Computed values

brenkite (Ca₂(CO₃)F₂) was studied in r2SCAN, where its 2p orbital population per C atom (occupied states) equals 1.4, its centre of gravity of the occupied C 2p states with respect to the top of the valence band equals -5.71 eV, its 2p orbital population per O atom (occupied states) equals 4.9, its centre of gravity of the occupied O 2p states with respect to the top of the valence band equals -2.77 eV, its 2p orbital population per F atom (occupied states) equals 5.8 and its centre of gravity of the occupied F 2p states with respect to the top of the valence band equals -2.82 eV.

C₆H₃ONCl₄ in P-1, #2 was studied in r²SCAN+rVV10, where its 2p orbital population per C atom (occupied states) equals 2.4, its centre of gravity of the occupied C 2p states with respect to the top of the valence band equals -5.43 eV, its 1s orbital population per H atom (occupied states) equals 0.6, its centre of gravity of the occupied H 1s states with respect to the top of the valence band equals -7.15 eV, its 2p orbital population per O atom (occupied states) equals 4.5 and its centre of gravity of the occupied O 2p states with respect to the top of the valence band equals -4.06 eV.

Within r2SCAN, Rh₅SnSi in P4/mmm, #123 is found to have a 3p orbital population per Si atom (occupied states) of 2.7 and an EF-referenced center of mass of the occupied Si 3p partial DOS of -4.24 eV.

Within r2SCAN, La2Pd3PtGa4 in P-4m2 is found to have a 5d orbital population per Pt atom (occupied states) of 8.9, an EF-referenced center of mass of the occupied Pt 5d partial DOS of -3.55 eV, a 4s orbital population per Ga atom (occupied states) of 1.2, an EF-referenced center of mass of the occupied Ga 4s partial DOS of -6.60 eV, a 4p orbital population per Ga atom (occupied states) of 2.1 and an EF-referenced center of mass of the occupied Ga 4p partial DOS of -2.80 eV.